DFT results

| crystal | space group | case | functional | result |
|---|---|---|---|---|
| θ-alumina | - | Al-site Ge (Ge_Al) (4-fold site), site fraction 1/24 | DFT (r2SCAN) | substitution energy 6.3 eV |
| RuNiCu2 (11-20) surface | R3m | slab thickness = 6.4 Å | DFT (PBEsol) | magnetic moment 0.1 μB per atom |
| LaZn2GaAl | - | (100) slab, thickness ≈ 10 Å, indexed as {100} in the underlying tetragonal cell, Sn substituted for the outermost Al | hybrid DFT (HSE06) | calculated bandgap energy 0.0 eV |
| Hf2GeSb | R3m | Pb substituting for Sb, 1 in 13 | hybrid DFT (HSE06) | density of states within about 0.4 eV of the Fermi energy 0.430 states/eV per atom |